Calculated properties

AlCl3 adsorbed on Al/Ir-terminated IrAl(110); detailed balance with unit sticking on optB88-vdW//rev-vdW-DF2 (remark: the same calculation in rev-vdW-DF2 missed its lab check on binding energies); log10 of the desorption rate constant in s⁻¹ (200 °C) -4.7; log10 of the desorption rate constant in s⁻¹ (300 °C) -1.1; log10 of the desorption rate constant in s⁻¹ (400 °C) 1.5
the reaction CH2C(O)CHC(C)O* + O* → CH2C(O)CC(C)O* + OH* on Mo(321); RPBE//rev-vdW-DF2 (remark: not checked against measurements); reaction energy (each species adsorbed separately) 0.78 eV
amorphous In-Ga-Zn-O (In:Ga:Zn = 3:1:1), O atom (bonded to 3 In and 1 Zn; 3.93 Å from the defect) at interstitial H (charge -1; as H on metal; nearest metals Zn at 1.7 Å, In at 1.9 Å, Zn at 2.3 Å, In at 2.7 Å and In at 3.3 Å); r2SCAN (remark: such values missed their lab check; a learned potential made the glass; usually not the lowest form at this charge; includes a lasting rearrangement of the glass); quadrupole coupling C_Q of ¹⁷O 2.47 MHz; field-gradient asymmetry η 0.45
amorphous In-Ga-Zn-O (In:Ga:Zn = 2:2:1), H atom (of a hydroxyl; nearest O at 0.977 and 1.81 Å; its O has In at 2.09 Å (which has 5 O), In at 2.28 Å (6 O)) at interstitial H (charge +1; as a hydroxyl; nearest metals In at 2.4 Å, In at 2.6 Å, Ga at 2.7 Å, In at 3.1 Å and In at 3.3 Å); LAK on r2SCAN geometries (remark: such values missed their lab check, which had only other elements; a learned potential made the glass; includes a lasting rearrangement of the glass); quadrupole coupling C_Q of ²H 0.258 MHz; field-gradient asymmetry η 0.06
bare Ru(0001), NH3 adsorbed on a full inhibitor layer of acetylacetone (enol) (bound by Hacac → C5H7O2* + ½ H2; 2.5 per nm²), 1.57 nm² cell; r2SCAN+rVV10; shortest distance from the molecule's N to the surface's Ru 2.19 Å; shortest distance from the molecule's H to the surface's O 1.76 Å; shortest distance from the molecule's N to the surface's H 2.31 Å; net Bader charge of the adsorbed molecule 0.15 e
CH3I adsorbed on Al/Co-terminated CoAl(110); RPBE//rev-vdW-DF2 (remark: the same calculation in rev-vdW-DF2 missed its lab check); adsorption energy (negative if bound) -0.29 eV; formation energy (against CH4(g), HI(g) and H2(g)) 0.44 eV
Mn adatom on free-standing 1L 1H-WSe2 with a WSe6 nanopore (one W and all six Se bonded to it absent); r2SCAN+rVV10 (remark: not checked against measurements; the empty opening is metastable; the atom falls into the opening, which then holds it; leaving the opening costs more); barrier to pass through the sheet from where it lands 0.00 eV
amorphous InGaZnO4 (cooled at 3 K/ps), Zn atom (bonded to 5 O; 2.95 Å from the defect) at interstitial H (charge -1; as a hydroxyl; nearest metals Zn at 2.4 Å, Ga at 2.5 Å, In at 2.6 Å, In at 2.7 Å and Zn at 3.0 Å); r2SCAN (remark: not checked against measurements; a learned potential made the glass; it may ionize in a larger cell; metals trap two of the electrons, and in HSE06 such forms are almost never as stable as charge +1; includes a lasting rearrangement of the glass; without the cell's charged background, about 0.2 eV higher per unit of positive charge; with the core hole its sign may differ); initial-state Zn 1s binding-energy shift (relative to its element's mean in the defect-free film) -0.01 eV; initial-state Zn 1s binding-energy shift (relative to the same atom without the defect) 0.21 eV
hexagonal S6SnTa3 (P63/mcm), after r2SCAN structural relaxation; PBEsol; mean Fermi velocity 4.13 ×10⁵ m/s
extra O atom at an interstitial site near the amorphous HfO2/amorphous In3GaZn2O8 interface, 1.8 Å into the amorphous In3GaZn2O8 from interface 1, bonded to 1 Hf + 1 In + 1 O at charge +2, bonded to 2 Hf + 1 Zn at charge -2, Fermi level at the VBM of amorphous In3GaZn2O8, against O2 molecules; HSE06 (remark: one site in one model; not checked against measurements); formation energy (charge 0) 0.76 eV
cubic BAs (F-43m), Na on B's site, with the pure elements as reservoirs; rev-vdW-DF2 with HSE06 band edges (remark: not converged with the cell's size; not checked against measurements); formation energy with Fermi level in mid gap 4.50 eV; most stable charge with Fermi level in mid gap 0.00 e
rutile-phase TiO2, film orientation: (001), strain: 25% of full match to RhO2, space group: P42/mnm, axes: ideal rutile cell with a ≤ b, single domain, temperature: 0 K, fixed strain; LDA (remark: the same calculation in r2SCAN+rVV10 missed its lab check; undoped rutile TiO2 comes out much too soft); permittivity between fields of ±1 MV/cm (normal to the film) 240; polarization induced by 1 MV/cm (normal to the film) 21.18 μC/cm²; energy density stored at 1 MV/cm (normal to the film) 9.81 J/cm³
bare TiN(100), benzaldehyde adsorbed, 1.16 nm² cell; RPBE//r2SCAN+rVV10 (remark: not checked against measurements); molecular adsorption energy (negative if bound) -0.11 eV
2,2,6,6-tetramethyl-3,5-heptanedione (enol) adsorbed on hydroxylated monoclinic HfO2(-111), with 2.3 terminal OH and 2.3 bridging OH per nm², undissociated, 0.57 molecules/nm²; ωB97M-V//r2SCAN+rVV10 (remark: not checked against measurements; at best metastable, as a reacted form is lower in r2SCAN+rVV10); adsorption energy (negative if bound) -1.87 eV
gaseous PS2, name: phosphorus disulfide; ωB97X-D3(BJ); Hirshfeld charge on the P atom 0.22 e; Hirshfeld charge on each S atom -0.11 e; Hirshfeld spin population on the P atom 0.43; Hirshfeld spin population on each S atom 0.29
SiFCH3 adsorbed on Ni-terminated δ-Ni2Si(100) (axes b < a < c); optB88-vdW//rev-vdW-DF2 (remark: the same calculation in rev-vdW-DF2 missed its lab check); formation energy (against CH4(g), SiH4(g), HF(g) and H2(g)) -1.84 eV
pristine NiAl(110), surface Ni atom (bonded to 6 Al and 4 Ni, and to 2 C of the adsorbate; level with the adsorbate-free surface's top heavy atom) beside intact adsorbed hexafluoroacetylacetone (enol), coverage 1.08 × 10¹⁴ cm⁻²; PBEsol ΔSCF on r2SCAN+rVV10 geometries (remark: its lab check passed, but had no case like this); core-level Ni 2p3/2 binding energy (from the Fermi level, calibrated to one measured line) 853.21 eV; core-level Ni 2p3/2 binding-energy shift (relative to the substrate's own line) 0.34 eV
alpha-silicon nitride, Rh substitutional on Si (RhSi), Wyckoff position 6c, coordinated by 4 N at an average distance of 1.74 Å; HSE06 (remark: this charge state isn't settled); distance from the Rh atom to its nearest neighbour, N (charge +1) 1.81 Å; displacement of the Rh atom from the lattice site (charge +1) 0.32 Å; distance from the Rh atom to its nearest neighbour, N (charge 0) 1.85 Å; displacement of the Rh atom from the lattice site (charge 0) 0.34 Å; distance from the Rh atom to its nearest neighbour, N (charge -1) 1.92 Å; displacement of the Rh atom from the lattice site (charge -1) 0.33 Å
perovskite SrTiO3 supercell of 4 formula units with 1 Ti replaced by In and 1 H added interstitially, most stable configuration found, fully relaxed, P1 symmetry, pseudocubic a ≤ b ≤ c, clamped single-domain values at 0 K; r2SCAN+rVV10 with PBEsol's Born charges and ε∞ (remark: this method missed its lab check; functionals disagree over twofold along one direction; the cell is polar, so this may be a frozen ferroelectric's response; omits the quantum motion that keeps real SrTiO3 non-polar); mean static permittivity 111; static permittivity along a 56.7; static permittivity along b 254; static permittivity along c 23.0
gas-phase reaction SiMe3(OMe) + H2O → SiMe3(OH) + MeOH; CCSD(T)//PBE0-D3(BJ) (remark: not checked against measurements); reaction enthalpy at 298 K 5.8 kJ/mol
amorphous indium gallium oxide with an atomic In:Ga ratio of 3:1, O atom (bonded to 4 In; 2.32 Å from the defect) at an O vacancy holding two H (charge 0; as two H on metals; the missing O was bonded to 3 In; nearest metals In at 1.9 Å, In at 2.1 Å, In at 2.1 Å, In at 3.7 Å and In at 3.7 Å); r2SCAN (remark: such values missed their lab check; a learned potential made the glass); quadrupole coupling C_Q of ¹⁷O -1.94 MHz; field-gradient asymmetry η 0.69
monoclinic ordered In0.125Al0.875N (Cm), Si substitutional on N (SiN), chemically ordered alloy, 2a site, 4 Al neighbors, mean bond length 1.94 Å; HSE06 (remark: a further charge may be stable; not checked against measurements); highest stable charge 5 e; lowest stable charge -1 e
cubic iridium (Fm-3m), freestanding 1.16-nm-thick (100)-oriented thin film, thickness of 6 atomic planes; r2SCAN; density of states at the Fermi level 0.951 states/(eV atom)
gas-phase reaction WCl3(NH2)3 → WCl2(NH2)3 + Cl; a collision-limit estimate on ωB97M(2)//PBE0-D3(BJ) (remark: not checked against measurements); log10 of an upper bound on the high-pressure rate constant in s⁻¹ (200 °C) -8.6; log10 of an upper bound on the high-pressure rate constant in s⁻¹ (300 °C) -4.1; log10 of an upper bound on the high-pressure rate constant in s⁻¹ (400 °C) -0.9
a-SiO2 slab with 4.1 surface OH per nm², MoO2Cl2 adsorbed on a full inhibitor layer of acetic acid (bound by AcOH + OH* → C2H3O2* + H2O; 3.4 per nm²), simulation cell cross-section 1.45 nm²; r2SCAN+rVV10 (remark: not checked against measurements; one patch of a glass that a learned potential made; the slab has a lower form); molecular adsorption energy (negative if bound) -0.81 eV
the gas-phase dissociation MoOCl4⁻ → MoCl4 + O⁻; ωB97M-V//ωB97X-D3(BJ) (remark: not checked against measurements; unsure, as CCSD(T) disagrees); dissociation energy at 0 K 7.51 eV
gas-phase ion-pair formation e⁻ + HtBu-amd → tBu-amd⁺ (rearranged) + H⁻ + e⁻, parent molecule: N,N'-di-tert-butylacetamidine; ωB97M-V//ωB97X-D3(BJ) (remark: not checked against measurements); thermochemical threshold energy at 0 K 8.57 eV
rhombohedral lithium tantalate (R3c), LiNbO3-type, uniaxial tension along [10-11], other stress components relaxed; RPBE (remark: not checked against measurements; the structure may change to another form before the highest stress; the functionals may not fail in the same way; in r2SCAN an instability sets in before the peak); engineering tensile strain at the peak stress 16 %
clean Ru(0001) vs. methylated amorphous SiO2 as a proxy for SiOCH, with Si-CH3 and OH densities of 2.8 and 1.4 nm⁻², initial uptake of dicarbonyl(cyclopentadienyl)(ethyl)ruthenium after the inhibitor acetylacetone (enol) (100 Pa; a full layer wherever it stays), p_precursor = 10 Pa; transition-state theory on rev-vdW-DF2//r2SCAN+rVV10 (no better than guessing on published processes) (remark: this method missed its lab check on sticking probabilities; first steps on ideal surfaces, not a film's selectivity; one patch of a glass that a learned potential made; the slab may have a lower form; this approach missed its lab check on selectivity; uptake on Ru(0001) may be too high); log10 of the uptake rate on Ru(0001) over that on SiOCH (150 °C) 0.8; log10 of the uptake rate on Ru(0001) over that on SiOCH (250 °C) -0.5; log10 of the uptake rate on Ru(0001) over that on SiOCH (350 °C) -1.0
orthorhombic disilicon dinitride oxide (Cmc21), Mo substitutional on Si (MoSi); DD-RSH-CAM; distance from the Mo atom to its nearest neighbour, O (charge +2) 1.77 Å; displacement of the Mo atom from the lattice site (charge +2) 0.05 Å; distance from the Mo atom to its nearest neighbour, O (charge +1) 1.80 Å; displacement of the Mo atom from the lattice site (charge +1) 0.11 Å; distance from the Mo atom to its nearest neighbour, O (charge 0) 1.83 Å; displacement of the Mo atom from the lattice site (charge 0) 0.22 Å
silicon (100) surface (2×1) whose dimers each carry one hydrogen atom and one OH group, with all the groups on the same side of the row, surface Si atom (bonded to O and Si, and to 2 F and N of the adsorbate; 0.4 Å below the adsorbate-free surface's top heavy atom) beside reacted NF3 (split into N (on Si) and 3 × F (on Si)), coverage 0.85 × 10¹⁴ cm⁻²; r2SCAN on r2SCAN+rVV10 geometries (remark: other products may be lower); Bader charge of Si (ground state) 2.92 e; Bader charge of Si (with the core hole, counting its charge) 2.56 e
perovskite phase of SrTiO3, (001) film clamped to the lattice of SrMoO3, space group Ima2, pseudocubic axes a ≤ b, single domain at 0 K and fixed strain; LDA (remark: the same calculation in r2SCAN+rVV10 missed its lab check; the cell is polar, so this may be a frozen ferroelectric's response; omits the quantum motion that keeps real SrTiO3 non-polar); mean static permittivity 110; static permittivity normal to the film 105; static permittivity along a 113; static permittivity along b 113; static permittivity along c 105